r2SCAN run on Zr2NiSi (space group Amm2) finished: shear modulus = 66 GPa, Young's modulus = 171 GPa
r2SCAN run on Cu3TaSe3S (space group R3m) finished: shear modulus = 25 GPa, Young's modulus = 62 GPa
r2SCAN run on CaPdIn2 (space group Cmcm) finished: shear modulus = 29 GPa, Young's modulus = 76 GPa
r2SCAN run on Ag2CdGeTe4 (space group I-4) finished: shear modulus = 14 GPa, Young's modulus = 38 GPa
r2SCAN+rVV10 run on AgSn₄Se₈ (space group R-3m) finished: shear modulus = 24 GPa, Young's modulus = 60 GPa
r2SCAN run on Be₂SnGeP₄ (space group I-4) finished: shear modulus = 62 GPa, Young's modulus = 149 GPa
r2SCAN+rVV10 run on MgPd₂Si (space group Cmcm) finished: shear modulus = 52 GPa, Young's modulus = 138 GPa
r2SCAN run on Al2Te4O11 (space group P21/c) finished: shear modulus = 42 GPa, Young's modulus = 103 GPa
r2SCAN+rVV10 run on hexagonal close-packed Zn finished: shear modulus = 49 GPa, Young's modulus = 123 GPa; vs experiment: shear modulus 40 GPa (hcp), Young's modulus 108.4 GPa (293 K)
r2SCAN run on Ni₄Al₃Ge (space group R3) finished: shear modulus = 88 GPa, Young's modulus = 225 GPa
r2SCAN run on In₇Te₁₀ (space group R32) finished: shear modulus = 10 GPa, Young's modulus = 25 GPa
r2SCAN run on Zr₂Ti₂N₃ (space group C2/m) finished: shear modulus = 128 GPa, Young's modulus = 321 GPa
r2SCAN+rVV10 run on CuIn₃Sb₂Te₂ (space group P-4m2) finished: shear modulus = 22 GPa, Young's modulus = 56 GPa
r2SCAN run on HfCoGe (space group Pnma) finished: shear modulus = 78 GPa, Young's modulus = 202 GPa
r2SCAN+rVV10 run on CdZnPb₂As₄ (space group I-4) finished: shear modulus = 24 GPa, Young's modulus = 63 GPa
r2SCAN+rVV10 run on NaNbO₂ (space group P6₃/mmc) finished: shear modulus = 116 GPa, Young's modulus = 282 GPa
r2SCAN run on Ti₃Os₂Zn (space group P-3m1) finished: shear modulus = 95 GPa, Young's modulus = 247 GPa
r2SCAN+rVV10 run on Ca₄ZrN₄ (space group P-1) finished: shear modulus = 43 GPa, Young's modulus = 113 GPa
PBEsol run on SrNi2Ir3 (space group P6/mmm) finished: shear modulus = 89 GPa, Young's modulus = 233 GPa
r2SCAN+rVV10 run on In₂Te₂S (space group Cc) finished: shear modulus = 12 GPa, Young's modulus = 31 GPa
r2SCAN run on La2Te (space group Pnma) finished: shear modulus = 19 GPa, Young's modulus = 49 GPa
r2SCAN run on TiMoNi₆ (space group Pmm2) finished: shear modulus = 88 GPa, Young's modulus = 233 GPa
r2SCAN run on Ag2MnSnS4 (space group Pmn21) finished: shear modulus = 14 GPa, Young's modulus = 40 GPa
r2SCAN run on Nb5Sn (space group Cmmm) finished: shear modulus = 54 GPa, Young's modulus = 147 GPa